{"compound": "Sn5Ge3Te4", "space_group": "Cm", "method": "DFT-HSE06", "remark": "doubtful: it includes the strain energy of another functional's geometry", "enthalpy of mixing ΔH_mix from the Cmcm end members Sn2Te and Ge2Te [meV atom⁻¹]": 62.34}